First-principles data

r²SCAN+rVV10 predicts that an In dangling bond (backed by two As and two O) near the interface of Al2O3 on In-terminated InAs(001) (1.0 Å into the InAs from interface 1, the upper cation-terminated (001) face of InAs against Al2O3, total charge 0, reaction: In• + H2 → In-H + H) (remark: one path at one site in one model; the released atom ends up bonded, not free; may include a change elsewhere in the stack; a carrier stays in the bands, so the reacting atoms have another charge; not checked against measurements) has an activation energy of the forward reaction of 1.85 eV, a barrier height for the reverse reaction of 0.73 eV and a ΔE = E_final − E_initial of 1.12 eV.
HSE06 predicts that nitrogen substituting for oxygen in amorphous indium gallium zinc oxide (In:Ga:Zn = 3:2:1) (at an O site originally bonded to Ga at 1.88 Å, Ga at 1.89 Å, In at 2.25 Å, In at 2.29 Å) (remark: a learned potential made the glass; not checked against measurements, and a related check on crystals missed; the RPA puts such levels lower in energy; one site in one model) has a charge-state transition level (-/+) under the CBM of 0.82 eV.
r²SCAN-D4/SMD//B3LYP-D4 with 12 explicit outer waters gives F⁻ coordination to aqueous [GeF5(H2O)]⁻ that releases H2O and forms [GeF6]²⁻ (remark: the same calculation in ωB97M-V/SMD missed its lab check; the method's mean absolute error on like measurements is 1.9 log units) a log K for binding at 25 °C of 1.6.
r²SCAN predicts that (0001) cleavage through a layer of interstitial H in ruthenium (Ru) (space group P6_3/mmc) (31.58 H per nm² or 2 per primitive cell of the plane, neutral cell, cut between atomic planes 2.13 Å apart) (remark: not checked against measurements) has a rigid ΔW_sep per H atom (doped minus pure crystal) of -0.43 eV, a peak tensile stress in unrelaxed cleavage of 30.3 GPa and a relative shift of the maximum traction from the pure-crystal value of -21.6 %.
ωB97X-D3(BJ) gives gaseous PMe2(OSiMe3)⁺ (doublet, cation of: dimethyl(trimethylsiloxy)phosphine) a P partial atomic charge (Hirshfeld) of 0.51 e, a Hirshfeld group charge of each methyl ligand of 0.16 e, a Hirshfeld charge on the trimethylsiloxo ligand of 0.18 e, an integrated spin density on the P atom (Hirshfeld partitioning) of 0.64, a Hirshfeld Nα − Nβ for each methyl ligand of 0.09 and a Hirshfeld spin population on the trimethylsiloxo ligand of 0.16.
transition-state theory on RPBE with r²SCAN+rVV10's prefactor gives the isolated Ru adatom on Ir(111) at an A step (square microfacet) (remark: the same calculation in r2SCAN+rVV10 missed its lab check on barriers; functionals disagree on its spin) an intralayer hop rate per path on the terrace, 25 °C of 2.9e+07 s⁻¹, an intralayer hop rate per path on the terrace, 100 °C of 2.8e+08 s⁻¹, an intralayer hop rate per path on the terrace, 250 °C of 3.7e+09 s⁻¹ and an intralayer hop rate per path on the terrace, 400 °C of 1.6e+10 s⁻¹.
r²SCAN+rVV10 gives polar orthorhombic (Pca21) HfO2 with La on 12.5% of the cation sites and compensating vacancies on 3.12% of the O sites (stress-free, one quasi-random Hf28La4O62 cell, lowest unconstrained path found for polarization reversal in 32 formula units) (remark: not checked against measurements) a polarization reversal barrier of 88.8 meV per formula unit.
r²SCAN with HSE06 band edges gives the Pt_{Si} defect in zinc-blende GeSi (remark: spin-orbit coupling matters here, and is left out; less sure for a partly filled d or f shell) a charge-state transition level (0/+) referenced to the VBM of 0.30 eV, a charge-state transition level (0/+) under the CBM of 0.79 eV, a charge-state transition level (-/0) referenced to the VBM of 0.81 eV and a charge-state transition level (-/0) under the CBM of 0.28 eV.